Q: What does SOGGA11 give for orthorhombic YZn2Ga2 (Fmmm, #69)?
A: The density of electronic states g(E) within roughly 0.4 eV on either side of the Fermi level is 0.309 states/eV per atom.

Q: What does DFT (PBEsol) give for triclinic SrCl4(100) surface (P-1, #2) (10.2 Å thick)?
A: The electron affinity (EA) is 4.80 eV.

Task: estimate the optPBE-vdW result for neutral V_Cr in cubic CrRh7 (Fm-3m, #225) (32 atoms/cell) (remark: doubtful).
Answer: net magnetic moment of the simulation cell (spin only) 4.782 μB

Q: What does WC give for TiSi2-type TiGe2(010) surface (10.7 Å thick) (remark: doubtful: it includes the strain energy of another functional's geometry)?
A: The surface energy γ is 1.51 J m-2.